First-principles data

Crystal	Space group	System	experiment	Method	Remark	Calculated band gap [eV]
tetragonal intermetallic TaVMoRu	#99	(100) in-plane biaxial strain of +1%	-	DFT-HSE06	-	0.00
orthorhombic Cu3S2Te2V	#35	-	-	DSH	-	1.40
tetragonal AgCuGeS4Zn	#82	+1.12% [110]/[001] shear strain	-	DFT-HSE06	-	1.61
hexagonal intermetallic HfCuSn	#186	-	-	SCAN+rVV10	-	0.00
tetragonal cadmium zinc tungsten arsenide (CdZn2WAs4)	#121	with the lattice vectors of MgZn2WAs4	-	DFT-PBEsol	-	0.00
orthorhombic Ir3Li3Si2SnTi3	#44	under biaxial strain of +2.25% in the (100) plane, other dimensions fixed	-	DSH	-	1.66
Au2Ge2BiSb	Pm	-	-	HSEsol	doubtful: it relaxed to a cell whose proportions differ from the given one's by over 8%	0.00
rhombohedral BBa2BrN2	#166	with the lattice vectors of Ba2BN2Cl	-	DFT-HSE06	-	3.24
Be2Si2AsP3	C2	-	-	DFT-HSE06	-	1.69
monoclinic AlIn3P3Sb	#6	-	-	TASK	-	1.23
Ba2SrLa3Ca6	I4mm	+3% biaxial strain in the (110) plane, other dimensions held	-	DFT-HSE06	-	0.00
tetragonal scandium cobalt rhodium silicide (ScCoRhSi2)	#119	-	-	DFT-HSE06	-	0.00
VMoN	P4/nmm	-	-	HISS	-	0.00
tetragonal manganese boride (Mn2B)	#140	-	Mn2B (phase not stated): band gap = 0 eV (a metal, no gap)	WC	-	0.00
CuF3	C2/m	-0.8% biaxial strain in the (001) plane	-	HSE06+D3(BJ)	-	3.74
Cs2LiBiCl6	Fm-3m	on the lattice of Cs2LiYCl6	-	DFT-PBEsol	-	3.53